Simulation summary

| compound | case | method | remark | relative energy ΔE of the reactant complex (free gas + empty glass = 0) [eV] |
|---|---|---|---|---|
| amorphous GeSe2 | reaction Ge-Se + HCl → Ge-Cl + H-Se of one molecule with one Ge-Se bond, at one 2.44 Å bond picked for a low transition state, with the attacked Ge bonded to 2 Se, and the leaving Se to 2 Ge at an angle of 94° to the bond | r2SCAN on r2SCAN+rVV10 geometries | not checked against measurements; a learned potential made the glass | 0.10 |
| non-crystalline HfSiO4 | reaction Hf-O + H2S → Hf-SH + H-O of one molecule with one Hf-O bond, one representative bond, d(Hf–O) = 2.06 Å, forming ∠Hf–O–Hf = 111° and 115°, attacked Hf bound to 6 O, leaving O to 3 Hf | r2SCAN+rVV10 | not checked against measurements; a learned potential made the glass; other bonds change too; the search is unsure in glasses with a metal | 0.78 |